TmAgSe$_{2}$ (thulium silver selenide) [P2$_{1}$2$_{1}$2$_{1}$] by r²SCAN shifted to the HSE06 gap (remark: 4f levels left out) → calculated onset above band gap 0.67 eV, onset of direct absorption at 10 per μm 3.06 eV, direct absorption at 589 nm 0.043 per μm, efficiency of an ideal solar cell 0.5 μm thick by direct absorption 9.0 %
Sb$_{5}$O$_{7}$I [P2$_{1}$/c] by r²SCAN+rVV10 → electron effective mass 1.40 m_e
V-Pt-Sn compound VPt$_{9}$Sn$_{2}$ [P4/mmm] by DFT-r2SCAN → site moments (V) 1.48 μB
Sc$_{2}$MoRh$_{5}$B$_{2}$ (scandium molybdenum rhodium boride) [P4/mbm] by DFT-r2SCAN → mean interband ε2 from 800 to 2500 nm 29
Pr7C3I10 [P-1] by r²SCAN+rVV10 → states at the Fermi level 0.21 per eV per atom
KAcAu$_{2}$As$_{2}$ (potassium actinium gold arsenide) [P$\bar{3}$m1] by r²SCAN+rVV10 → formation energy -0.89 eV/atom
V$_{5}$Si$_{3}$B [P6$_{3}$/mcm] by DFT-r2SCAN → elastic constant (C11) 424 GPa, elastic constant (C12) 125 GPa, elastic constant (C13) 114 GPa, elastic constant (C33) 409 GPa, elastic constant (C44) 163 GPa
LiVTeO$_{6}$ [P$\bar{3}$1c] by DFT-HSE06 → calculated band gap 2.84 eV
Na$_{2}$HoBiS$_{4}$ (sodium holmium bismuth sulfide) [P2/m] by DFT-r2SCAN → nearest neighbours (Ho–S) 2.74 Å, nearest neighbours (Bi–S) 2.81 Å, nearest neighbours (Na–S) 2.88 Å
LaCm$_{3}$O$_{4}$Cl$_{4}$ [Amm2] by DFT-r2SCAN → hole mass (along a) 3.5 m_e, hole mass (along b) 18 m_e
LaBiGeO5 [No. 61] by r²SCAN shifted to the HSE06 gap → refractive index at long wavelengths 2.00, electronic permittivity 3.98, refractive index at 589 nm 2.04, birefringence at long wavelengths 0.016, birefringence at 589 nm 0.016, Abbe number 31
CsLiDy$_{2}$S$_{4}$ (cesium lithium dysprosium sulfide) [Cmcm] by DFT-HSE06 (remark: 4f levels left out) → calculated least direct gap 2.89 eV